Computed values

scandium orthoaluminate (ScAlO3) (C2/m) by LDA -> theoretical band gap 4.06 eV
LaFe4Sb12 (Im-3), neutral B_{i}, simulation box of 34 atoms by GGA-PBEsol (remark: doubtful) -> total spin moment m_s of the cell 0.384 μ_B, largest atomic spin magnetic moment 0.148 μ_B